Calculated properties

Au2HgSiTe4 (space group I-42m) by HSE06 => volume 30.8 Å³ per atom
tetragonal Be1 Ge1 K2 Te4 (space group I-4, #82), +2% isotropic strain within the (001) plane by PET-OMat-S (machine-learned potential) => volume 35.4 Å³ per atom